Computed values

crystal	space group	case	theory	result
AgPtAuO2	P2/m	-	DFT-r2SCAN	atomic volume 13.6 Å³/atom
SrSc2IrO6	Pmc21	-	DFT-r2SCAN	ρ_calc 6.20 g/cm3; energy relative to competing phases 117 meV/atom; cohesive energy of the solid 6.16 eV atom⁻¹; density of states at the Fermi level 0.13 per eV per atom
TaWMn4AlSn	R3m	-	r²SCAN+rVV10	magnetization M 1.31 Bohr magnetons per atom
ZnPdScF7	C2221	-	DFT-r2SCAN	calculated electronic band gap 2.11 eV
Ir2OS3	Pnma	-	r²SCAN+rVV10	formation energy from the elements -0.58 eV atom⁻¹
NbMoO4	I41md	-	r²SCAN+U	magnetization M 0.00 Bohr magnetons per atom
Si2Se3	C2	-	r²SCAN+rVV10	magnetization M 0.00 Bohr magnetons per atom
ArYF3	P21	ISPIN = 1	r²SCAN+rVV10	ρ_calc 3.23 g/cm3; cohesive energy of the solid 4.85 eV atom⁻¹
LiSiBO4	I-4	-	DFT-HSE06	calculated minimum direct band gap 9.10 eV
K3SrF5	P21/m	-	DFT-r2SCAN	calculated minimum direct band gap 6.61 eV
Mg2CoO4	P4122	(110) surface plane	DFT-r2SCAN	surface energy γ 1.32 J/m2
Cr2V2O7	P-1	-	r²SCAN+U	atomic volume 9.9 Å³/atom